Within PBEsol, a single Nb adatom on monolayer 1T-HfS2 (unreacted with the surface) (remark: the same calculation in r2SCAN+rVV10 missed its lab check; the program warned about an electronic state) is found to have an adatom adsorption energy vs. free atom, sign chosen so that positive means bound of 5.79 eV.

a lone magnesium adatom on the α-cristobalite SiO$_2$(101) surface with 4.9 F atoms per square nanometre (without surface reaction) was studied in PBEsol (remark: the same calculation in r2SCAN+rVV10 missed its lab check), where its adatom adsorption energy vs. free atom, sign chosen so that positive means bound equals 0.05 eV.

Within PBEsol, a single Sb adatom on hydroxylated monoclinic HfO2(-111), with 2.3 terminal OH and 2.3 bridging OH per nm² (without surface reaction) (remark: the same calculation in r2SCAN+rVV10 missed its lab check) is found to have an adatom adsorption energy vs. free atom, sign chosen so that positive means bound of 0.90 eV.

a single Mg adatom on Si(111) with one CH$_3$ on each top Si atom (without surface reaction) was studied in rev-vdW-DF2 (remark: the same calculation in r2SCAN+rVV10 missed its lab check), where its adatom adsorption energy vs. free atom, sign chosen so that positive means bound equals 0.12 eV.